First-principles data

We ran r²SCAN on an O atom (bonded to 2 In and 1 Zn; 3.38 Å from the defect) at an O vacancy holding one H (charge +1; as H on metal; the missing O was bonded to 2 Ga and 1 Zn; nearest metals Ga at 1.8 Å, Ga at 1.9 Å, Zn at 2.6 Å, Zn at 3.0 Å and Zn at 3.2 Å) in low-density a-InGaZnO₄ model with ρ = 5.24 g·cm⁻³ (remark: such values missed their lab check; a learned potential made the glass) and found that its ¹⁷O quadrupole coupling constant (C_Q) is -3.19 MHz and its EFG asymmetry parameter η is 0.76.